Computed values

compound & symmetry & theory & shortest distance from Sc to its first shell of neighbours [Å] & longest distance from Sc to its first shell of neighbours [Å] \\
\hline
Al$_2$GaScN$_4$ & Pm, No. 6 & DFT-PBE & 2.030 & 2.147 \\
InScY$_6$N$_8$ & C2/m, No. 12 & DFT-PBEsol & 2.315 & 2.331 \\
TaScSr$_2$O$_6$ & C2/c, No. 15 & DFT-PBEsol & 2.080 & 2.085 \\
YSc2N3 & C2/m & DFT-PBE & 2.274 & 2.332 \\